{"compound": "MoTe2", "system": "freestanding sheet", "method": "DFT (r2SCAN)", "lattice constant a [Å]": 3.486, "lattice constant b [Å]": 6.343, "mean distance to the nearest neighbour [Å]": 2.739, "height between the outermost atoms [Å]": 4.102, "shortest distance from Te to its first shell of neighbours [Å]": 2.696, "longest distance from Te to its first shell of neighbours [Å]": 2.836}
{"compound": "tetragonal Ta10FeCo", "space_group": "No. 139", "method": "SevenNet-0 (machine-learned potential)", "energy of formation [eV/atom]": -0.1}
{"compound": "rhombohedral CsBiS2", "space_group": "No. 160", "experiment": "CsBiS2 (β, CsSbS2 type, P21/c): band gap = 1.43 eV", "method": "GW (G₀W₀@r2SCAN)", "calculated smallest direct gap [eV]": 2.412}
{"compound": "orthorhombic ScCu3O6", "space_group": "No. 65", "method": "optB88-vdW", "remark": "doubtful: it includes the strain energy of another functional's geometry", "energy of formation [eV/atom]": -1.4}
{"compound": "tetragonal ZrAu6Al", "space_group": "No. 123", "method": "DFT (PBEsol)", "bulk modulus [GPa]": 158}
{"compound": "Mo2As2P", "space_group": "Amm2", "method": "HISS", "calculated band gap [eV]": 0.0}
{"compound": "tetragonal Mg4TiAg5", "space_group": "No. 123", "method": "r2SCAN+SOC", "density of states within about 0.2 eV of the Fermi level [states/eV per atom]": 0.408, "largest spin moment on one atom [μB]": 0.844, "largest orbital moment on one atom, in size [μB]": 0.005}
{"compound": "tetragonal HfRuIn5", "space_group": "No. 123", "method": "DFT (PBEsol)", "lowest optical phonon at the zone centre (negative if imaginary) [cm⁻¹]": 78.76}
{"compound": "LiGaMn2O6", "space_group": "R3", "system": "spins ferromagnetic", "method": "SCAN", "remark": "doubtful: it includes the strain energy of another functional's geometry", "energy of formation [eV/atom]": -2.1}
{"compound": "Sb4N6Se", "space_group": "Pnnm", "method": "DFT (r2SCAN)", "volume [Å³/atom]": 21}
{"compound": "orthorhombic SiZr2N", "space_group": "No. 71", "method": "DFT (r2SCAN)", "density of states within about 0.2 eV of the Fermi level [states/eV per atom]": 0.495, "mean Fermi velocity [10⁵ m/s]": 3.892}
{"compound": "Pd3Te8", "space_group": "R-3", "method": "DFT (PBEsol)", "volume [Å³/atom]": 24}